DFT results

Within DFT (PBEsol), the (11-20) surface of YAlN2 (space group P3m1) (5.2 Å film) is found to have an ionization potential of 3.66 eV.

Within DFT (r2SCAN), the (0001) Al2S3 surface (space group R-3c, #167) (t_film = 5.4 Å) is found to have an ionization potential of 6.19 eV.

Within HSE06@PBE, the (010) surface of GaAl2P3 (space group Imm2) (17.4 Å film) is found to have an ionization potential of 6.01 eV.

The (100) surface of In2GaAs3 (space group Imm2) (4.2 Å film) was studied in AM05, where its ionization potential equals 5.01 eV.

Within DFT (PBE), the (11-20) ZnCdMgO3 surface (space group P3m1, #156) (t_film = 10.0 Å) is found to have an ionization potential of 5.62 eV.

the (11-20) In3PAs2 surface (space group P3m1, #156) (t_film = 6.4 Å) was studied in DFT (PBE), where its ionization potential equals 4.91 eV.

A sheet of GaInSSe (space group R3m, #160) (1 monolayer) was studied in rSCAN (remark: doubtful), where its ionization potential equals 6.68 eV.

the (010) Cd3S2Se surface (space group Imm2, #44) (t_film = 18.8 Å) was studied in DFT (PBEsol), where its ionization potential equals 5.76 eV.

the (11-20) Al2Ga2InSb5 surface (space group R3m, #160) (t_film = 6.7 Å) was studied in DFT (PBE), where its ionization potential equals 4.73 eV.

the (11-20) GaInAsSb surface (space group P3m1, #156) (t_film = 8.7 Å) was studied in PBE+D4, where its ionization potential equals 4.89 eV.

Within PBE0@PBE, the (0001) surface of corundum-type In2O3 (space group R-3c) (4.9 Å film) is found to have an ionization potential of 7.18 eV. In experiments on In2O3 (Ia-3), the ionisation energy is 8.15 eV.

the (11-20) AlInSb2 surface (space group P3m1, #156) (t_film = 6.7 Å) was studied in DFT (PBEsol), where its ionization potential equals 4.98 eV.

Within DFT-LDA, the (110) rock-salt ScP surface (space group Fm-3m, #225) (t_film = 3.7 Å) is found to have an ionization potential of 4.92 eV.

the (010) SnGe2N4 surface (space group P2_1/m, #11) (t_film = 6.4 Å) was studied in DFT (PBE), where its ionization potential equals 6.00 eV.

A neutral missing tellurium atom (next to 1 Hf and 2 Zr) in a sheet of ZrHfS2Te2 (36-site supercell) was studied in hybrid DFT (HSE06) (remark: doubtful), where its ionization potential equals 4.75 eV.

Within DFT (PBEsol), the (100) Zn3MgS4 surface (space group Pmn2_1, #31) (t_film = 9.6 Å) is found to have an ionization potential of 6.13 eV.

A sheet of Hf4Zr2Se7S5 was studied in DFT (PBE), where its ionization potential equals 5.76 eV.

the (100) Cs2Se3 surface (space group Cmc2_1, #36) (t_film = 12.2 Å) was studied in DFT (PBEsol), where its ionization potential equals 4.39 eV.

Within DFT-LDA, a sheet of AgNO2 (space group Imm2, #44) (3 layers thick) is found to have an ionization potential of 6.40 eV.

Within hybrid DFT (HSE06), a sheet of BN (space group P-6m2, #187) (3 layers thick) is found to have an ionization potential of 6.60 eV.

Within DFT (PBE), a sheet of SnZrS4 is found to have an ionization potential of 6.60 eV.

The (001) face of galena (PbS) (space group Fm-3m, #225) (t_film = 5.9 Å) was studied in LAK, where its ionization potential equals 4.53 eV. As measured, PbS (Fm-3m) has an ionisation energy of 5 eV (photoemission threshold).

A sheet of Pt2Pd2TeSe3S4 was studied in HSE06@PBE (remark: doubtful), where its ionization potential equals 5.81 eV.

A (11-20) film of KCsBr2 (thickness ≈ 7 Å, Rb substituted for the outermost Cs) was studied in DFT (PBEsol), where its ionization potential equals 5.62 eV.